First-principles data

r²SCAN+rVV10 predicts that C9H4N3OSTl in P21/c has an electron effective mass for density of states calculations of 4.2 m0, a CB effective density of states at 300 K of 2.1e+20 cm^-3, a spacing of the two lowest CBs of 0.00 eV, a valence-band hole effective mass of 17 m0, a hole DOS effective mass of 11 m0 and an effective valence band density of states (300 K) of 8.7e+20 cm^-3.
r²SCAN+rVV10 gives Cs4PuCl7 in C2/m an electron effective mass for density of states calculations of 7.3 m0, a CB effective density of states at 300 K of 4.9e+20 cm^-3, a splitting between the lowest CB and the next like-spin CB of 0.05 eV, an exchange splitting between the conduction band minima of the two spin channels of 1.59 eV, a hole DOS effective mass of 11 m0 and an effective valence band density of states (300 K) of 8.7e+20 cm^-3.
r²SCAN+rVV10 gives LuCmTe3 in Cmcm an electron effective mass for density of states calculations of 0.67 m0, a CB effective density of states at 300 K of 1.4e+19 cm^-3, a splitting between the lowest CB and the next like-spin CB of 0.22 eV, a valence-band hole effective mass of 0.44 m0, a hole DOS effective mass of 0.55 m0 and an effective valence band density of states (300 K) of 1e+19 cm^-3.
r²SCAN+rVV10 gives orthorhombic RaCuCmS$_{3}$ in Cmcm an electron effective mass for density of states calculations of 0.62 m0, a CB effective density of states at 300 K of 1.2e+19 cm^-3, a splitting between the lowest CB and the next like-spin CB of 0.51 eV, a valence-band hole effective mass of 1.3 m0, a hole DOS effective mass of 1.4 m0 and an effective valence band density of states (300 K) of 4.3e+19 cm^-3.
r²SCAN+rVV10 gives tetragonal RaEuCl$_{4}$ in P4/mmm an electron effective mass for density of states calculations of 0.31 m0, a CB effective density of states at 300 K of 4.2e+18 cm^-3, a splitting between the lowest CB and the next like-spin CB of 0.75 eV, an exchange splitting between the conduction band minima of the two spin channels of 0.25 eV, a hole DOS effective mass of 17 m0 and an effective valence band density of states (300 K) of 1.8e+21 cm^-3.
DFT-r2SCAN gives tetragonal NaAgO in I4/mmm an electron effective mass for density of states calculations of 0.66 m0, a CB effective density of states at 300 K of 1.4e+19 cm^-3, a spacing of the two lowest CBs of 1.40 eV, a valence-band hole effective mass of 4.6 m0, a hole DOS effective mass of 4.1 m0 and an effective valence band density of states (300 K) of 2.1e+20 cm^-3.
r²SCAN+U+rVV10 gives tetragonal Br2 Cl4 K2 W1 in I4/m an electron effective mass for density of states calculations of 3.1 m0, a CB effective density of states at 300 K of 1.4e+20 cm^-3, a splitting between the lowest CB and the next like-spin CB of 1.00 eV, a valence-band hole effective mass of 12 m0, a hole DOS effective mass of 12 m0 and an effective valence band density of states (300 K) of 1e+21 cm^-3.
r²SCAN+rVV10 predicts that rhombohedral Pm$_{2}$GeCl$_{2}$ in R$\bar{3}$m has an electron effective mass for density of states calculations of 1.4 m0, a CB effective density of states at 300 K of 4.3e+19 cm^-3, a spacing of the two lowest CBs of 2.06 eV, a valence-band hole effective mass of 1.0 m0, a hole DOS effective mass of 2.3 m0 and an effective valence band density of states (300 K) of 8.9e+19 cm^-3.